Simulation summary

heavily doped InGaZnO4 (R3m) in which 3.1×10²¹ tin atoms per cm³ replace 25% of the zinc atoms, Ga and Zn on separate crystal planes, periodically arranged neutral dopants, cell fixed to the undoped r2SCAN one, site point group m, spin-orbit interaction omitted / LAK on r²SCAN geometries (remark: not checked against measurements; the host is distorted throughout the cell; another form is close in energy, and other methods may prefer it) / calculated minimum filled-to-empty band gap E_gap of the doped material across the Brillouin-zone sampling points: 0.804 eV
heavily magnesium-doped 3C-SiC (F-43m) with 1.56% carbon-site substitution (7.6×10²⁰ cm⁻³), periodic dopant array, charge state q = 0, cell fixed to the undoped r2SCAN lattice, local symmetry 3m, no SOC / TASK on r²SCAN geometries (remark: not checked against measurements; another form is close in energy, and other methods may prefer it; other states lie between the host-like edges) / calculated minimum filled-to-empty band gap E_gap of the doped material across the Brillouin-zone sampling points: 0.416 eV
GaAlAs2 (P-4m2) with O on 3.12% of the As sites (6.8×10²⁰ cm⁻³), ordered alloy, periodic array of neutral dopants, at the undoped r2SCAN lattice, site symmetry m, no spin-orbit coupling / TASK on r²SCAN geometries (remark: not checked against measurements; another form is close in energy, and other methods may prefer it; other states lie between the host-like edges) / calculated minimum filled-to-empty band gap E_gap of the doped material across the Brillouin-zone sampling points: 0.669 eV
CdTe (F-43m) with In on 6.25% of the Cd sites (9.0×10²⁰ cm⁻³), periodic array of neutral dopants, at the undoped r2SCAN+rVV10 lattice, no spin-orbit coupling / HSE06 on r²SCAN geometries (remark: not checked against measurements; a negative gap means that bands overlap; its carriers are neither clearly free nor bound) / calculated minimum filled-to-empty band gap E_gap of the doped material across the Brillouin-zone sampling points: -0.357 eV